First-principles data

| Compound | Space group | Method | Elastic constant C44 [GPa] | Elastic constant C55 [GPa] | Elastic constant C66 [GPa] | Elastic constant C15 [GPa] | Elastic constant C25 [GPa] | Elastic constant C35 [GPa] |
|---|---|---|---|---|---|---|---|---|
| MgBi2 | C2/m | r²SCAN+rVV10 | 11.9 | 16.2 | 15.2 | -6.3 | -2.6 | 2.8 |